First-principles data

With r2SCAN+U, we obtain for AlCrO3 (R3c) (temperature: 600) (remark: without scattering by spins) a lattice thermal conductivity along the most conductive direction at 600 K (BTE, r2SCAN+U) of 14.56 W/m-K, an average lattice thermal conductivity of the isotopically pure crystal at 600 K (BTE, r2SCAN+U) of 13.73 W/m-K, a lattice thermal conductivity along the a axis at 600 K from the Boltzmann transport equation with r2SCAN+U of 13.25 W/m-K, a b-axis κ_L at 600 K from the phonon BTE with r2SCAN+U of 13.25 W/m-K and a κ_L along c at 600 K (r2SCAN+U, phonon BTE) of 14.56 W/m-K. With r2SCAN+U, we obtain for BeAlCrO4 (Pnma) (temperature: 600) (remark: without scattering by spins) a lattice thermal conductivity along the most conductive direction at 600 K (BTE, r2SCAN+U) of 19.46 W/m-K, an average lattice thermal conductivity of the isotopically pure crystal at 600 K (BTE, r2SCAN+U) of 17.73 W/m-K, a lattice thermal conductivity along the a axis at 600 K from the Boltzmann transport equation with r2SCAN+U of 14.26 W/m-K, a b-axis κ_L at 600 K from the phonon BTE with r2SCAN+U of 19.46 W/m-K and a κ_L along c at 600 K (r2SCAN+U, phonon BTE) of 19.09 W/m-K. Calculations on CaCr2O4 (Fd-3m) (temperature: 600) with r2SCAN+U (remark: without scattering by spins) yield a lattice thermal conductivity along the most conductive direction at 600 K (BTE, r2SCAN+U) of 8.52 W/m-K, an average lattice thermal conductivity of the isotopically pure crystal at 600 K (BTE, r2SCAN+U) of 8.56 W/m-K, a lattice thermal conductivity along the a axis at 600 K from the Boltzmann transport equation with r2SCAN+U of 8.52 W/m-K, a b-axis κ_L at 600 K from the phonon BTE with r2SCAN+U of 8.52 W/m-K and a κ_L along c at 600 K (r2SCAN+U, phonon BTE) of 8.52 W/m-K.